formula & symmetry & system & functional & remark & result \\
\hline
titanium nitride (TiN) & Fm$\bar{3}$m, no. 225 & (100) cleavage through a layer of substitutional Ru on Ti sites, 1 Ru per 4 primitive 2D cells (2.79 nm⁻²), neutral cell, cleavage plane between layers 2.12 Å apart, both faces expose Ti and N & r2SCAN meta-GGA & - & maximum atomic moment m$_{max}$ at a rigid cleavage opening of 0.9 Å 0.50 μB; maximum atomic moment m$_{max}$ at a rigid cleavage opening of 1.4 Å 0.50 μB; maximum atomic moment m$_{max}$ at a rigid cleavage opening of 2.2 Å 0.52 μB; largest site magnetic moment with the two halves moved rigidly far apart 0.64 μB \\
amorphous ternary oxide containing gallium and zinc in a mole ratio of 2 to 1 & - & O atom (bonded to 2 Ga and 2 Zn at 1.92 to 2.09 Å), no defects, quench #5 & r2SCAN meta-GGA & such values missed their lab check; a learned potential made the glass & NQCC C_Q for ¹⁷O -2.52 MHz; η (EFG) 0.33 \\
Ge(111) with one H bonded to every outermost Ge atom & - & etch step I(g) → I (on its neighbour Ge), with the surface's Ge-Ge (the named bond) parted, which frees GeI3 (the first reaction of I• near the Ge-Ge back bond of (*Ge)GeI3), cell area 1.25 nm² & transition-state theory on RPBE//r2SCAN+rVV10 & r2SCAN+rVV10 missed its lab check on barriers; a barrierless path may exist; a lower path may exist; another bond may react more easily; semilocal DFT tends to lower or remove radicals' barriers & common logarithm of the elementary-step rate constant in s⁻¹ at 25 °C, referenced to the adsorbed state 1.7; common logarithm of the elementary-step rate constant in s⁻¹ at 250 °C, referenced to the adsorbed state 6.4 \\
bixbyite scandium oxide & - & Mg-for-Sc substitution paired with a N-for-O substitution, charge 0, on the Sc site with 6 O at 2.08 to 2.16 Å, atom: N with 1 O at 1.56 Å and 3 Sc at 2.04 to 2.24 Å, part of the defect & HSE06 ΔSCF on r2SCAN geometries & such values missed their lab check & N 1s binding energy minus that of nitrogen substituting for oxygen in charge state -1 2.98 eV \\
CuAl$_2$ (θ phase) (211) twin boundary with Mg on Al sites & - & area per solute atom of 0.74 nm² & r2SCAN meta-GGA & not checked against measurements & change in ideal work of separation per segregant atom, Rice-Wang thermodynamic model, segregant remaining at its as-fractured site (negative if embrittling) -0.07 eV; segregation-induced change in ideal work of fracture per unit area, solute staying at its as-cleaved site -0.02 J m-2; segregation energy at the free surface without solute redistribution after cleavage, zero at a substitutional site in bulk CuAl$_2$ (negative = segregates) -0.37 eV \\
thermal (plasma-free) ALD of W on W(110), W(CH$_3$)$_6$ + N$_2$O chemistry & - & doses: 10 Pa for 2 s then 100 Pa for 10 s, with 5 s purges & a mean-field microkinetic model on r2SCAN+rVV10//rev-vdW-DF2 (worse than guessing on published processes) & this model missed its lab check; the model has no sink for the precursor's carbon, so any that stays limits growth; no sign that the precursor is stable; saturation is unsure, as dense layers rebuild the surface & upper temperature limit of the ALD window (scanned from 50 to 400 °C) 400 °C \\
amorphous InGaZnO$_4$ slab bearing 6.9 OH per square nanometer of surface & - & band of the bend of OH bonded to two Zn (the higher in wavenumber of 2 such; one mode per cell) at the reacting site after the step O-H* + O-AlMe2* → (O)2AlMe* + CH4 (earlier: AlMe3 monomer binds at O-H and loses Me as CH4), simulation cell of 1.2 nm² & rev-vdW-DF2 & such values missed their lab check in r2SCAN+rVV10; one small patch, and a learned potential made the glass; the product may have lower forms & harmonic frequency ω 897 cm-1 \\
AlN(0001) with three NH$_2$ and one NH$_3$ per four surface Al atoms (one adsorbate on each) & - & band of the Al-N stretch of NH2 bonded to Al (mixed with the motion of the slab's own bonds; wag of NH2 bonded to Al; the lower in wavenumber of 2 such; 11 modes per cell), simulation cell of 1.0 nm² & r2SCAN+rVV10 & the slab has an unscreened polarization field & relative weight of the specified vibration in the band 60 % \\
monoclinic HfO2(001) between TaN(001) electrodes & - & Ta atom (bonded to 5 N at 2.06 to 2.38 Å; 2.1 Å from the defect's centre; in the electrode's outer plane) at an O vacancy (1.9 Å into the monoclinic HfO2(001) from the electrode's outer plane) in a stack & LAK ΔSCF on r2SCAN geometries & atoms' shifts narrowly missed their lab check; one small model of the interface; the stack has a lower, rebuilt form; atoms move off their sites & Ta 4f chemical shift relative to the same atom in the absence of the defect -0.24 eV \\
the gas-phase oxidative addition RhH(CO)3 + CH3CH2I → RhH(C2H5)I(CO)3 & - & - & ωB97X-D3(BJ) & - & Hirshfeld partial charge on the Rh atom of the first reactant 0.07 e; second reactant's reacting C–I bond length 2.13 Å; C-I Mayer BO (reacting bond, reactant 2) 1.03; Hirshfeld charge of the reacting C atom in the second reactant -0.08 e \\
bare monoclinic HfO2(-111) & - & C atom (bonded to 3 H and N; C-N 1.44 Å; one of 7 alike) of intact adsorbed Sn(NMe2)4, coverage 0.76 per nm² & r2SCAN ΔSCF on r2SCAN+rVV10 geometries & not checked against measurements & C 1s core-level shift relative to C bonded to 3 H and N in gas-phase Sn(NMe2)4 -0.79 eV; C 1s core-level shift in the initial-state approximation, referenced to C bonded to 3 H and N in gaseous tetrakis(dimethylamino)tin 0.35 eV; screening contribution to the C 1s binding-energy shift relative to C bonded to 3 H and N in tetrakis(dimethylamido)tin vapour -1.14 eV \\
HfN & Fm-3m & Pd migration by the vacancy mechanism, on Hf's site, paired with a vacancy of Hf & optB86b-vdW on r2SCAN geometries & not checked against measurements; activation energies built on it missed their lab check & barrier to long-range 3D migration 3.08 eV; highest saddle-point energy for solute jumps, relative to the most stable solute–vacancy pair 0.31 eV \\
ZrSiO$_4$ in non-crystalline form & - & reaction Zr-O + NH3 → Zr-NH2 + H-O of one molecule with one Zr-O bond, minimum over the sampled bonds of this type & PBE0-D3(BJ) on r2SCAN+rVV10 geometries & the same calculation in r2SCAN+rVV10 missed its lab check on reaction energies; a learned potential made the glass; the search is unsure in glasses with a metal; the attacked bond doesn't fully break & net reaction energy E$_{rxn}$ (reference: molecule in vacuum and empty glass matrix, negative values favorable) -0.93 eV \\
rock salt lead selenide & - & Ru-for-Pb substitution, dopant-favourable growth limit, (Δμ_Ru, Δμ_Pb) = (0, -0.51) eV with respect to the elements & r2SCAN+rVV10 with HSE06 band edges & not checked against measurements & formation energy in the +3 charge state with the Fermi level at the valence band maximum 1.71 eV; formation energy in the +2 charge state with the Fermi level at the valence band maximum 1.73 eV; formation energy in the +1 charge state with the Fermi level at the valence band maximum 1.90 eV; formation energy in the 0 charge state with the Fermi level at the valence band maximum 2.40 eV; formation energy in the -1 charge state with the Fermi level at the valence band maximum 3.45 eV; formation energy in the -2 charge state with the Fermi level at the valence band maximum 4.23 eV \\
am-In$_2$O$_3$ & - & O atom (bonded to 4 In; 2.62 Å from the defect) at an O vacancy holding one H (charge +1; as H on metal; the missing O was bonded to 4 In; nearest metals In at 2.1 Å, In at 2.1 Å, In at 2.4 Å, In at 2.5 Å and In at 3.5 Å) & HSE06 on r2SCAN geometries & such values missed their lab check; a learned potential made the glass; the sign means little, as η is near 1 & NQCC C_Q for ¹⁷O -1.91 MHz \\
F2 adsorbed on bare GaAs(110) & - & coverage 0.74 per nm², reacted: split into F (on As) and F (on Ga), 1 F-F bond opened & r2SCAN+rVV10 & - & nonlocal dispersion contribution to the adsorption energy -0.08 eV \\
unsupported 6-cation-layer (100) slab cleaved from ferroelectric o-ZrO$_2$ (Pca21) & - & polar c axis, 1×2 surface cell (51 Å²), unpassivated, 2 In_Zr + 1 V_O per cell, In in the subsurface (second) cation layer & r2SCAN+rVV10 & not checked against measurements & average bond-vector distortion on doping, cation layer 1 counted from the dopant side 0.56 Å; average bond-vector distortion on doping, cation layer 2 counted from the dopant side 0.36 Å; average bond-vector distortion on doping, cation layer 3 counted from the dopant side 0.11 Å; average bond-vector distortion on doping, cation layer 4 counted from the dopant side 0.04 Å; average bond-vector distortion on doping, cation layer 5 counted from the dopant side 0.02 Å; average bond-vector distortion on doping, cation layer 6 counted from the dopant side 0.02 Å \\
monolayer MoS2, with one top S in 16 missing & - & etch step COF2(g) → COF (near the surface, with no covalent bond to it) + F (on 3 Mo) (COF2 breaking its C-F bond), 1.40 nm² cell & r2SCAN+rVV10 & - & zero-point vibrational energy (ZPVE) correction to the barrier height from the adsorbed state -0.09 eV; zero-point correction to the barrier measured from the separated reactants -0.08 eV; vibrational zero-point correction to ΔE$_{ads}$ of the unreacted molecule 0.01 eV; zero-point energy difference, product minus isolated reactants -0.08 eV \\
wurtzite gallium nitride & P6$_3$mc, no. 186 & Fe-for-Ga substitution paired with interstitial H, total magnetization (μB): 5 for q = +1, 4 for q = 0, metastable minimum for q = 0 & HSE06 + one-dimensional multiphonon theory & a lower electronic state was found; from an extrapolated curve; other routes probably dominate; such values missed their lab check badly, and real capture can be far faster & electron-capture cross section of the +1 charge state at 300 K, direct multiphonon process 5.7e-16 cm²; electron-capture cross section of the +1 charge state at 150 K, direct multiphonon process 3.8e-16 cm²; electron-capture cross section of the +1 charge state at 450 K, direct multiphonon process 8.7e-16 cm²; electron capture coefficient C$_n$ at 300 K by direct multiphonon capture, initial charge state +1 1.5e-08 cm³/s; E$_σ$ for electron capture near 300 K, initial charge state q = +1 0.03 eV \\
the reaction CH3CH2I* → CH3CHI* + H* on Rh(111) precovered with 3.0 PF3 per nm² & - & 1.01 nm² cell & optB88-vdW//rev-vdW-DF2 & the same calculation in rev-vdW-DF2 missed its lab check on clean surfaces' barriers; the barrier may be too high, as the path starts above the reactants' lowest state; only an estimate, as no saddle converged; a reactant or product has no intact minimum; the clean surface's value is doubtful; further bonds break past the saddle & ΔE$_a$,app (covered − clean), with gas-phase reference states 0.34 eV \\
hexagonal wurtzite ZnO(0001) surface hydroxylated with 5.6 bridge-bonded OH per nm² & - & reaction O-H* + In(acac)3 → O-In(acac)2* + Hacac (first ligand exchange), surface supercell of 1.08 nm² & RPBE//r2SCAN+rVV10 & not checked against measurements; a bond of the adsorbed molecule has already changed; the polar slab has an unscreened field & pre-reaction adsorption energy, negative when bound 0.85 eV \\
pristine Co(0001) & - & ordered monolayer of the phosphonic acid C7H9O3P (R-PO(OH)2 → RPO3H* + ½ H2, R = benzyl) & BEEF-vdW on rev-vdW-DF2 geometries & not checked against measurements; a small difference, which magnifies errors & incremental reaction energy per added molecule (3.17 → 3.81 nm⁻², negative if exothermic) -1.6 eV; incremental reaction energy per added molecule (3.81 → 4.76 nm⁻², negative if exothermic) -1.3 eV \\
hexagonal AlN (P63mc) in which S substitutes for 1.39% of the N (dopant concentration 6.7×10²⁰ cm⁻³) & - & periodic array of neutral dopants, undoped r2SCAN lattice, site symmetry m, no SOC & r2SCAN meta-GGA & not checked against measurements & theoretical mean in-gap impurity-band position ⟨E$_{IB}$⟩ − E$_{VBM}$ (majority spin) 4.00 eV; theoretical onset of the in-gap majority-spin impurity band (VBM set to zero) 3.89 eV; theoretical top of the spin-up (majority) in-gap impurity band, referenced to the valence band top 4.04 eV; in-gap impurity band filling (majority spin) 100 %; weight of the majority-spin in-gap impurity states on the S site 0.0 %; weight of the majority-spin in-gap impurity band on the neighbors of S 21 % \\
α-alumina & - & Ni-for-Al substitution, charge -2, spin 1/2, about C1 symmetry, nucleus: O with 3 Al at 1.79 to 1.88 Å and 1 Ni at 1.97 Å, 1.97 Å from the atom with the most spin & HSE06 hybrid DFT & - & p-orbital spin population in the atom's PAW sphere 0.013 electrons \\
amorphous In-Ga oxide (In:Ga = 1:2) & - & O atom (bonded to 3 Ga; 3.84 Å from the defect) at an O vacancy holding two H (charge +2; as one H on metal and a hydroxyl; the missing O was bonded to 2 Ga; nearest metals Ga at 1.8 Å, Ga at 2.0 Å, Ga at 2.7 Å, In at 3.3 Å and In at 3.5 Å) & HSE06 on r2SCAN geometries & such values missed their lab check; a learned potential made the glass & NQCC C_Q for ¹⁷O 4.98 MHz \\
isolated Ta atom adsorbed at the B-type ledge of Ru(0001) (triangular microfacet geometry) & - & - & RPBE & - & energy change for attachment to the step from the lower terrace, relative to the terrace site -0.671 eV \\
excess Pd atom in non-crystalline Ni$_{55}$W$_{45}$ & - & largest-void insertion with ionic relaxation, mean of the per-site values & r2SCAN meta-GGA & a learned potential made the glass & QTAIM charge of Pd at the saddle point of the hop with the smallest migration barrier -0.61 e; volume assigned to palladium by Bader partitioning at the transition state of the lowest-activation-energy hop 16.1 Å³; atomic magnetic moment of Pd at the saddle of the minimum-barrier hop 0 μB; first-neighbor distance of Pd at the saddle of the hop with the lowest activation energy 2.40 Å \\
amorphous Ga-Zn oxide (Ga:Zn = 1:1) & - & O atom (bonded to 1 Ga and 2 Zn; 2.75 Å from the defect) at an O vacancy (charge 0; the missing O was bonded to 2 Ga and 1 Zn; nearest metals Ga at 1.2 Å, Ga at 1.7 Å, Zn at 2.7 Å, Ga at 3.1 Å and Zn at 3.3 Å) & HSE06 on r2SCAN geometries & such values missed their lab check; a learned potential made the glass; the sign means little, as η is near 1 & NQCC C_Q for ¹⁷O 3.81 MHz \\
α-cristobalite SiO2(101) with 4.9 single silanols per nm² & - & band of the O-H stretch of OH bonded to Si (one mode per cell) at the reacting site after the step Si-O-H* + HfCl4 → Si-O-HfCl3* + HCl (earlier: SiCl4 binds at O-H and loses Cl as HCl, then H2O replaces the grafted group's Cl with OH, releasing HCl (three times)), 1.6 nm² cell & DFT (PBEsol) & not checked against measurements; the product may have lower forms & infrared band strength per cell for out-of-plane polarisation 43 km/mol \\
gas-phase ion-pair formation e⁻ + Ag(Me-amd) → Ag⁺ + Me-amd⁻ + e⁻ & - & Me-amd: N,N'-dimethylacetamidinato & CCSD(T)//ωB97X-D3(BJ) & not checked against measurements & reaction threshold energy from thermochemistry at 0 K 7.83 eV \\
gaseous GaMe(OSiH3) & - & name: methyl(siloxo)gallium & binary-encounter-Bethe (BEB) theory on Hartree-Fock orbitals with an ωB97M-V threshold & this method missed its lab check & peak electron-impact total ionization cross section (TICS) 11.2 Å² \\
amorphous In-Zn oxide (In:Zn = 1:2) & - & Zn atom (neighbours O at 1.93, 1.94 and 1.95 Å; H at 1.65 Å; nearest metal In at 2.91 Å; 1.65 Å from the defect) at an O vacancy holding two H (charge +2; as one H on metal and a hydroxyl; the missing O was bonded to 2 In and 1 Zn; nearest metals Zn at 1.9 Å, In at 2.0 Å, In at 2.0 Å, In at 3.2 Å and Zn at 3.9 Å) & r2SCAN meta-GGA & not checked against measurements; a learned potential made the glass; without the cell's charged background, about 0.2 eV higher per unit of positive charge; with the core hole its sign may differ & Zn 1s BE shift (initial state only) vs. mean Zn BE of the defect-free film 0.70 eV; initial-state chemical shift of the Zn 1s XPS binding energy from the same atom's defect-free value 1.14 eV \\